amorphous InGaZnO4 quenched at 270 K/ps, In atom (bonded to 6 O; 3.81 Å from the defect) at an O vacancy holding two H (charge +2; as one H on metal and a hydroxyl; the missing O was bonded to 2 Ga and 1 Zn; nearest metals Ga at 1.8 Å, Zn at 1.9 Å, Ga at 2.4 Å, In at 2.8 Å and Zn at 3.6 Å) | LAK on r²SCAN geometries (remark: such values missed their lab check, which had only other elements; a learned potential made the glass; includes a lasting rearrangement of the glass) | quadrupole coupling C_Q of ¹¹⁵In: -131 MHz